Calculated properties

Q: What does scalar-relativistic r²SCAN give for an isolated pair of neutral Nb and Pt atoms (lowest electronic state found, the interaction energy over the bare nuclei's repulsion) (remark: not checked against measurements)?
A: The screening function (0.35 Å apart) is 0.0814, the screening function (0.4 Å apart) is 0.0639, the screening function (0.45 Å apart) is 0.0502, the screening function (0.5 Å apart) is 0.0395, the screening function (0.6 Å apart) is 0.0256 and the screening function (0.7 Å apart) is 0.0173.

Task: estimate the PBEsol + Boltzmann transport result for bcc Mo(100) under a thin melt-quenched SiO2 layer deposited with about 4 extra O atoms per nm² (43×10¹⁸ atoms/m² layer, arithmetic mean of 2 samples, lateral supercell area 159 Å²) (remark: the same calculation in r2SCAN missed its lab check; a learned potential made the layer; the bare face reconstructs in this cell).
Answer: diffuseness 1 - p of electron scattering (share of drift momentum lost, 0 if specular) 0.787 and added resistivity times thickness per surface of a thick film 9.64 μΩ cm nm

Q: What does LAK on r²SCAN geometries give for an O atom (bonded to 1 In and 3 Ga; 3.99 Å from the defect) at an O vacancy holding one H (charge +1; as H on metal; the missing O was bonded to 3 Ga; nearest metals Ga at 1.8 Å, Ga at 1.8 Å, Ga at 2.2 Å, Ga at 3.5 Å and Ga at 3.9 Å) in amorphous indium gallium oxide with an atomic In:Ga ratio of 1:5 (remark: such values missed their lab check; a learned potential made the glass)?
A: The quadrupole coupling C_Q of ¹⁷O is -3.96 MHz.

Q: What does HSE06 hybrid DFT give for wurtzite AlN with Cr on 25% of the cation sites (stress-free, one quasi-random Al36Cr12N48 cell, single domain) (remark: not checked against measurements)?
A: The piezoelectric constant e33 is 2.31 C/m², the piezoelectric constant e31 is -0.73 C/m², the piezoelectric constant e15 is -0.02 C/m² and the piezoelectric constant e31,f of a clamped film is -2.03 C/m².

Q: What does ωB97M-V//ωB97X-D3(BJ) give for the gas-phase dissociation Mo(iPr)F5 → Mo(iPr)F4 + F (remark: not checked against measurements)?
A: The bond dissociation energy at 0 K is 3.26 eV.

Task: estimate the HSE06 on r²SCAN geometries result for an H atom (neighbours Zn at 1.66 Å (which has 3 O), In at 2.00 Å (4 O); nearest O at 2.69 and 2.78 Å) at an O vacancy holding one H (charge +1; as H on metal; the missing O was bonded to 3 In and 1 Zn; nearest metals Zn at 1.8 Å, In at 2.1 Å, In at 2.4 Å, In at 2.5 Å and Ga at 3.6 Å) in a-InGaZnO4 (remark: such values missed their lab check, which had only other elements; a learned potential made the glass).
Answer: quadrupole coupling C_Q of ²H 0.073 MHz and field-gradient asymmetry η 0.06

Q: What does PBEsol ΔSCF on r²SCAN+rVV10 geometries give for a surface Ru atom (bonded to O and 9 Ru, and to N of the adsorbate; 1.0 Å below the adsorbate-free surface's top heavy atom; one of 2 alike) beside the adsorbed product of the step Hf(NMe2)4 → Hf(NMe2)3* + NMe2* on Ru(0001) slab with an ordered (2×2) overlayer of O adatoms in threefold hcp positions (¼ monolayer) (adsorbed at a surface density of 0.99 × 10¹⁴ per cm²) (remark: its lab check passed, but had no case like this; the product may have lower forms)?
A: The core-level Ru 3d5/2 binding energy (from the Fermi level, calibrated to one measured line) is 280.22 eV and the core-level Ru 3d5/2 binding-energy shift (relative to the substrate's own line) is 0.23 eV.

Q: What does ωB97M-V/C-PCM//B3LYP-D4 give for the aqueous cleavage of the Si-O bond of Si(OH)3-OSi(OSiH3)3 (a cluster model of SiO2) by HF (3 further explicit waters, etchant at 1 mol/L, an alternative to the lowest path found, associative path) (remark: this method missed its lab check)?
A: The Gibbs energy barrier at 25 °C (largest rise from the reactants or any minimum reached first) is 66.3 kJ/mol.

Task: estimate the r²SCAN+rVV10 result for single Sr atom on suspended single-layer 1H-WS2 with one V_S in the top face (adatom arriving from the upper side, at its relaxed position) (remark: this method missed its lab check).
Answer: height above the sheet's mid-plane 2.74 Å

Q: What does r2SCAN meta-GGA give for iridium at the zirconium position (Ir_Zr) in monoclinic zirconia [P21/c] (lowest-energy configuration for each charge state) (remark: not checked against measurements)?
A: The relaxation volume (charge -1, Fermi level at the valence band top) is 1.7 Å³, the relaxation volume (charge -1, Fermi level at the conduction band bottom) is 1.5 Å³, the slope of the formation energy with tensile biaxial strain in the (001) plane (charge -1, Fermi level at the valence band top) is 31 meV/% and the slope of the formation energy with tensile strain under uniaxial stress along [100] (charge -1, Fermi level at the valence band top) is -54 meV/%.

Q: What does PBEsol on r²SCAN geometries give for lanthanum diffusion by exchange with a vacancy in cubic rhodium (Rh) [Fm-3m] (substitutional on the Rh site, paired with V_Rh) (remark: the same calculation in r2SCAN missed its lab check on differences between solutes)?
A: The activation energy of diffusion with equilibrium vacancies is 3.13 eV and the activation energy of diffusion at a fixed vacancy concentration is 0.96 eV.

Task: estimate the HSE06+D3(BJ)//r²SCAN+rVV10 result for a single Cu adatom on Si(111), with one H on each top Si atom (unreacted with the surface) (remark: the same calculation in r2SCAN+rVV10 missed its lab check; an atom lies within the surface).
Answer: binding energy against the free atom (positive if bound) 1.71 eV

Task: estimate the r2SCAN meta-GGA result for an O atom (bonded to 3 Ga; 2.94 Å from the defect) at an O vacancy (charge 0; the missing O was bonded to 3 Ga; nearest metals Ga at 1.3 Å, Ga at 1.7 Å, Ga at 3.0 Å, Ga at 3.2 Å and Ga at 3.3 Å) in a-Ga2O3 (remark: not checked against measurements; a learned potential made the glass; includes a lasting rearrangement of the glass; with the core hole its sign may differ).
Answer: initial-state O 1s binding-energy shift (relative to its element's mean in the defect-free film) 0.64 eV and initial-state O 1s binding-energy shift (relative to the same atom without the defect) 0.35 eV

Task: estimate the r2SCAN meta-GGA result for an O vacancy holding one H in amorphous In-Ga-Zn oxide (In:Ga:Zn = 1:4:1) (charge +1, with H bonded to Ga at 1.60 Å, Ga at 2.09 Å, and 2.40 Å from the nearest O) (remark: a learned potential made the glass; this method's wavenumbers just missed their lab check).
Answer: highest harmonic wavenumber of H 1729 cm-1 and Bader charge of H -0.46 e

Task: estimate the ωB97M-V//ωB97X-D3(BJ) result for the gas-phase dissociation SiHCl3⁺ → SiCl3 + H⁺ (remark: not checked against measurements).
Answer: dissociation energy at 0 K 6.07 eV

Q: What does HSE06-D3(BJ)//r²SCAN+rVV10 give for the reaction SiH3Me → SiH2Me* + H* (SiH3Me = methylsilane) on Si0.5Ge0.5(100)-(2×1), with one Cl on each dimer atom (1.22 nm² cell) (remark: r2SCAN+rVV10 missed its lab check on barriers; one random arrangement of the alloy)?
A: The activation barrier (from the adsorbed state) is 1.73 eV and the transition-state energy (relative to the separated reactants) is 1.50 eV.

Task: estimate the r²SCAN+rVV10 result for wurtzite AlN with Mg on 25% of the cation sites and Hf on 25% of the cation sites, with the dopants confined to every second basal plane (stress-free, Al24Mg12Hf12N48 cell) (remark: not checked against measurements).
Answer: lattice constant a 3.293 Å and lattice constant c 5.139 Å

Q: What does PBE0-D3(BJ)//ωB97X-D3(BJ) give for the capture of a free electron by vapor-phase ZnCl2(OH2) with dissociation to ZnCl2⁻ + H2O (remark: not checked against measurements)?
A: The thermochemical threshold energy at 0 K is -0.61 eV.

Q: What does r²SCAN-D4//ωB97X-D3(BJ) give for the gas-phase dissociative electron attachment e⁻ + SbMe2(NCO) → SbMe2⁻ + NCO (remark: not checked against measurements)?
A: The thermochemical threshold energy at 0 K is 2.64 eV.

Task: estimate the scalar-relativistic r²SCAN result for an isolated pair of neutral Nb and Ag atoms (lowest electronic state found, spin-unrestricted).
Answer: net number of unpaired spins (0.3 Å apart) 0.00, net number of unpaired spins (0.35 Å apart) 4, net number of unpaired spins (0.4 Å apart) 0.00, net number of unpaired spins (0.5 Å apart) 6, net number of unpaired spins (0.6 Å apart) 4 and net number of unpaired spins (0.7 Å apart) 4

Task: estimate the ωB97M-V/C-PCM//B3LYP-D4 with no outer waters and a literature proton hydration energy result for the dissociation of [VO(O2)(OH)2]⁻ into [VO2(O2)(OH)]²⁻ and H⁺ in water (ligand, in any protonation state: peroxide) (remark: the same calculation in ωB97M-V/SMD missed its lab check).
Answer: pKa at 25 °C 15.5

Q: What does PBEsol on r²SCAN geometries give for ruthenium on the aluminum sublattice at the γus configuration for (111) slip by 1/6[11-2] in cubic aluminum (Al) [Fm-3m] (remark: not checked against measurements)?
A: The segregation energy (on the site nearest the fault plane, negative if bound) is 0.140 eV and the segregation energy (on the lowest site near the fault, negative if bound) is -0.053 eV.

Task: estimate the LAK on r²SCAN geometries result for an O atom (bonded to 1 In, 1 Ga and 2 Zn; 2.94 Å from the defect) at an O vacancy holding one H (charge +1; as H on metal; the missing O was bonded to 1 In and 2 Ga; nearest metals Ga at 2.1 Å, Ga at 2.4 Å, In at 2.7 Å, Zn at 3.2 Å and Zn at 3.2 Å) in amorphous InGaZnO_x (In/Ga/Zn molar ratio 2/1/2) (remark: such values missed their lab check; a learned potential made the glass).
Answer: quadrupole coupling C_Q of ¹⁷O 3.16 MHz

Task: estimate the ωB97M(2)//PBE0-D3(BJ) result for the gas-phase reaction W((CH3)3CN)2(N(CH3)2)2 → W((CH3)3CN)2(CH3NCH2) + HN(CH3)2 (remark: the same calculation in ωB97M-V missed its lab check on main-group barriers; the saddle lies below the separated products).
Answer: activation enthalpy at 298 K (one step) 184.5 kJ/mol